We ran r²SCAN+rVV10 on CdI2-type hafnium disulfide and found that its G is 27 GPa and its Young modulus is 66 GPa.
We ran r²SCAN+U on Mg8Mn2Ni3O13 in P1, no. 1 and found that its G is 115 GPa and its Young modulus is 282 GPa.
We ran r²SCAN+rVV10 on NaS4Sc3 in P6_3mc, no. 186 and found that its G is 50 GPa and its Young modulus is 122 GPa.
When CuIS2Zn2 in P3m1, no. 156 is calculated with r2SCAN, the G is 27 GPa and the Young modulus is 70 GPa.
When HBO2 in P1 is calculated with r2SCAN, the G is 70 GPa and the Young modulus is 159 GPa.
We ran r²SCAN+rVV10 on MgZnTe2 in P-4m2 and found that its G is 17 GPa and its Young modulus is 46 GPa.
When BaCuKRb in P-3m1, no. 164 is calculated with r2SCAN, the G is 3 GPa and the Young modulus is 7 GPa.
We ran r²SCAN+rVV10 on Ag3LiO6Si2 in Pca2_1, no. 29 and found that its G is 28 GPa and its Young modulus is 77 GPa.
We ran r2SCAN on W2OsN in P63/mmc and found that its G is 228 GPa and its Young modulus is 573 GPa.
We ran r²SCAN+rVV10 on PtSnTe in Pca2_1, no. 29 and found that its G is 62 GPa and its Young modulus is 157 GPa.
We ran r2SCAN on Ir5Li3NiZn in Amm2, no. 38 and found that its G is 74 GPa and its Young modulus is 197 GPa.
When Zn3Sn2P4Te in F222 is calculated with r²SCAN+rVV10, the G is 39 GPa and the Young modulus is 98 GPa.
We ran r²SCAN+rVV10 on Br2H2MgSi2 in R-3m, no. 166 and found that its G is 15 GPa and its Young modulus is 37 GPa.
When Cu3Ta in P4/mmm, no. 123 is calculated with r2SCAN, the G is 48 GPa and the Young modulus is 131 GPa.
When BrHMg in R-3m, no. 166 is calculated with r²SCAN+rVV10, the G is 4 GPa and the Young modulus is 11 GPa.
When ordered GeSb0.5As1.5 in Pbam, no. 55 is calculated with r2SCAN, the G is 14 GPa and the Young modulus is 35 GPa.